Calculated properties

compound & method & remark & BDE at 0 K [eV] \\
\hline
gas-phase dissociation GaH2(OSiMe3) → GaH2 + OSiMe3 & ωB97M-V//ωB97X-D3(BJ) & not checked against measurements & 4.72 \\